DFT results

compound	space group	case	theory	remark	result
HfZrO4	Pc	Mg on Hf's site next to a vacancy of O, polar orthorhombic phase, Hf and Zr in alternate (001) planes, charge +1, spin 1/2, on the O site with 2 Hf and 1 Zr at a mean 2.11 Å, about C1 symmetry, nucleus: Mg with 6 O at 2.06 to 2.31 Å, part of the defect, 2.21 Å from the atom with the most spin	PBEsol on HSE06 geometries	this charge is never the stable one	²⁵Mg nuclear quadrupole coupling constant -8.36 MHz; atomic spin population (Voronoi partitioning) -0.003 electrons
two-dimensional WSe2 monolayer	-	one impact of a neutral 15 eV Ar atom, 0 K slab, normal-incidence trajectory whose line lies 0.51 Å from Se at the top and 1.48 Å from W 1.7 Å under the top	r²SCAN molecular dynamics	not checked against measurements; one trajectory, not a mean	E_kin(reflected Ar) 4.50 eV; reflected Ar energy as a percentage of its incident energy 30.0 %; exit angle of the scattered Ar from the surface normal 33 deg; scattering angle of reflected Ar relative to the incident direction 147 deg
non-crystalline In-Zn oxide of metal composition In:Zn = 2:1	-	O atom (neighbours In at 2.11 Å (which has 5 O), In at 2.16 Å (5 O), In at 2.19 Å (6 O), In at 2.31 Å (6 O); 2.42 Å from the defect) at an O vacancy (charge 0; the missing O was bonded to 4 In; nearest metals In at 2.0 Å, In at 2.0 Å, In at 2.5 Å, In at 2.6 Å and In at 3.3 Å)	HSE06 on r²SCAN geometries	such values missed their lab check; a learned potential made the glass; it may ionize in a larger cell; includes a lasting rearrangement of the glass; the sign means little, as η is near 1	¹⁷O QCC (C_Q) -2.61 MHz; electric-field-gradient (EFG) asymmetry η 0.87
CHCCHCHCC* + O* → CCCHCHCC* + OH* on Rh(100)	-	-	rev-vdW-DF2	not checked against measurements	reaction energy with each species adsorbed separately 0.08 eV
F2 on the fluorinated rutile SnO2(110) surface carrying 4.7 terminal and 4.7 bridging F atoms per nm²	-	intact molecule, surface coverage 0.78 nm^-2	r²SCAN+rVV10	-	E_def(surface) 0.00 eV; molecular deformation energy on adsorption 0.00 eV; E_int between the deformed adsorbate and surface -0.19 eV; non-local van der Waals contribution to the adsorption energy -0.10 eV; ΔZPE_ads 0.02 eV; highest harmonic wavenumber of the adsorbate 1025 cm-1
silicon dangling bond (three carbon neighbors) with added chlorine near the interface between SiO2 and the polar faces of 4H-SiC (model 3)	-	0.7 Å into the 4H-SiC from its (0001) silicon-face interface with SiO2 (interface 1)	HISS	one site in one model; shallow levels aren't counted; a lower structure may be missing; its depth differs with its charge	charge state of lowest formation energy for E_F from E_v to E_c of 4H-SiC 0.00 e
4H-SiC	-	C_Si-Cl_C pair, 4H polytype, charge +2, spin 1/2, on the hexagonal site of Si and the quasi-cubic site of C, about Cs symmetry, nucleus: Cl with 3 Si at 2.22 to 2.27 Å and 1 C at 2.53 Å, part of the defect, 2.53 Å from the atom with the most spin	r²SCAN on HSE06 geometries	the isotropic part lacks core polarization; in a test radical the isotropic part was over 25% off the all-electron value	a_iso(³⁵Cl) 59.8 MHz; anisotropic ³⁵Cl hyperfine parameter b (A∥ = a + 2b) 1.52 MHz
GaN(0001), with OH on three in four of the top Ga atoms and H2O on the rest, after adsorbing 7.6 HCl per nm²	-	1.05 nm² cell	r²SCAN+rVV10	a rebuilt layer, which a real surface needn't reach; the polar slab has an unscreened field; the starting surface has a lower form	mean net atomic charge (Bader) after modification, surface Ga with 1 added Cl neighbors 1.69 e; initial mean bond distance to back-bonded N neighbours, intact bonds, for surface Ga that takes up 1 added Cl 1.938 Å; average backbond length to N after the modification for surface Ga bound to 1 of the added Cl (intact backbonds only) 1.947 Å